Computed values

| Compound | Symmetry | System | Functional | Remark | Static dielectric constant |
|---|---|---|---|---|---|
| trigonal ordered MoSe1.5Te0.5 | P3m1, trigonal | +1.6% equibiaxial strain in (0001) | PBE+D3(BJ) | doubtful | 16 |